Simulation summary

When BiSb3Se6 (Cm, #8) is calculated with SCAN+rVV10, the formation enthalpy is -0.26 eV atom⁻¹.
We ran PBEsol on Ta4Cr3RuN4 (I4mm) and found that its formation enthalpy is -0.84 eV atom⁻¹.
When ordered Hf0.5Zr0.5N (R-3m, #166) is calculated with rSCAN, the formation enthalpy is -2.02 eV atom⁻¹.
We ran PBEsol on Gd2Cu2GeSn (P-6m2) and found that its formation enthalpy is -0.64 eV atom⁻¹.
We ran HSE06 on Sc3As2Bi (P-3m1, #164) and found that its formation enthalpy is -1.34 eV atom⁻¹.
We ran PBEsol on ordered Ge2.5Si0.5N4 (F-43m, #216) and found that its formation enthalpy is -0.23 eV atom⁻¹.
We ran PBEsol on TaSnSe2 (tantalum tin selenide) (P-6m2, #187) and found that its formation enthalpy is -0.67 eV atom⁻¹.
When Na2TlPO4 (I-42m) is calculated with BEEF-vdW, the formation enthalpy is -2.02 eV atom⁻¹.
When Mo2CrMn3 intermetallic (R-3m, #166) is calculated with r2SCAN (remark: doubtful: the reference from which the result counts may be unsound), the formation enthalpy is 0.26 eV atom⁻¹.
We ran r2SCAN on Nb2Ir3Pt3 intermetallic (Fmmm, #69) and found that its formation enthalpy is -0.62 eV atom⁻¹.
We ran PBEsol on InAl2PSb2 (P3m1) and found that its formation enthalpy is -0.12 eV atom⁻¹.
When TiMo3Si2 (titanium molybdenum silicide) (Fmm2, #42) is calculated with PET-MAD-S 1.6 (machine-learned potential), the formation enthalpy is -0.47 eV atom⁻¹.
When Ba2GeO4 (Ama2, #40) is calculated with r2SCAN+D3(BJ)-ATM, the formation enthalpy is -2.69 eV atom⁻¹.
We ran RPA@r2SCAN on HfTiMnCo intermetallic (P4mm, #99) and found that its formation enthalpy is -0.29 eV atom⁻¹.
We ran PBEsol on Li4BaP2 (lithium barium phosphide) (R-3m, #166) and found that its formation enthalpy is -0.83 eV atom⁻¹.
When RuPt2AgAl2 intermetallic (P-4m2, #115) is calculated with optB86b-vdW, the formation enthalpy is -0.16 eV atom⁻¹.